| formula | space group | theory | remark | formation energy [eV atom⁻¹] | experiment |
|---|---|---|---|---|---|
| tetragonal Ca<sub>2</sub>ZrTiO<sub>6</sub> | P4/mmm | DFT-PBE | - | -3.11 | - |
| rhombohedral IrAl<sub>3</sub> | R-3m | DFT-r2SCAN | - | -0.38 | - |
| stannite copper zinc germanium sulfide | - | SevenNet-0 (machine-learned potential) | - | -0.46 | - |
| cinnabar-phase HgSe | P3121 | MS2 | doubtful: it includes the strain energy of another functional's geometry | -0.07 | HgSe (α, F-43m): formation enthalpy -57 kJ/mol, or -0.295 eV/atom (298.15 K, third-law evaluation, uncertainty 20, torsion-effusion vapour pressure) |